Simulation summary

When the (1 1 0) facet of Pt-Cu compound Pt$_3$Cu$_2$ [P4/m] (17.2 Å thin film) is calculated with DFT (r2SCAN), the work function is 4.9 eV.
We ran HISS on a (001) film of HfZr2Rh3 (about 15 Å thick (on the ordered crystal's own axes)) and found that its work function is 4.2 eV.
When the (1 0 0) facet of Ga$_2$AsSb [P2$_1$] (11.4 Å thin film) is calculated with DFT (PBEsol), the work function is 4.5 eV.
We ran DFT (r2SCAN) on the (100) surface of Sn5SSe4 [I4/mmm] (6.3 Å film) (remark: doubtful) and found that its work function is 4.2 eV.
We ran hybrid DFT (HSE06) on the (1 0 0) facet of tungsten tantalum arsenide (WTaAs$_3$) [C2/m] (22.1 Å thin film) and found that its work function is 4.9 eV.
When the (1 1 0) facet of tin bismuth telluride (Sn$_4$BiTe$_5$) [I4/m] (7.0 Å thin film) is calculated with DFT (PBEsol) (remark: doubtful), the work function is 3.8 eV.
We ran DFT (r2SCAN) on a (10$\bar{1}$1)-oriented slab of Ru-Rh compound RuRh (~9 Å slab cut parallel to {20-21} of the hexagonal parent structure, with Co occupying the outermost Rh sites) and found that its work function is 4.6 eV.
We ran hybrid DFT (HSE06) on the (010) surface of Co2Pt2NiAl [C2/m] (5.5 Å film) (remark: doubtful: the cells may be in different spin or electronic states, so their differences needn't come from the stated change) and found that its work function is 4.6 eV.
We ran DFT-LDA on the (1 0 0) facet of Co-Ni-Cu compound CoNi$_2$Cu [I4/mmm] (5.2 Å thin film) and found that its work function is 5.1 eV.
When the (1 1 0) facet of scandium zinc nitride (Sc$_2$ZnN) [Cmcm] (9.3 Å thin film) is calculated with DFT (r2SCAN), the work function is 2.7 eV.
When a (110)-oriented slab of titanium ruthenium germanide (TiRu$_2$Ge) (~8 Å thick) is calculated with hybrid DFT (HSE06), the work function is 4.2 eV.
When a (001) film of YPt4Ge (about 14 Å thick (on the ordered crystal's own axes)) is calculated with MVS, the work function is 3.8 eV.
When the (1 1 0) facet of Mg-Rh-Pd-Zn compound MgRhPdZn [F$\bar{4}$3m] (8.6 Å thin film) is calculated with HISS+SOC, the work function is 4.3 eV.
When the (001) surface of lacunar spinel V4GaSe8 [F-43m] (15.1 Å film) is calculated with r2SCAN+D3(BJ), the work function is 5.0 eV.
We ran DFT (r2SCAN) on the (0 0 1) facet of ruthenium copper oxide (RuCuO$_4$) [P2$_1$/c] (10.3 Å thin film) and found that its work function is 6.0 eV.
When a (010)-oriented slab of Ru-Pt-Ga compound Ru$_2$PtGa$_3$ (slab thickness ca. 13 Å, Miller indices {110} in the underlying cubic lattice, Cu substitution at the outermost Ru positions) is calculated with DFT (PBEsol), the work function is 4.8 eV.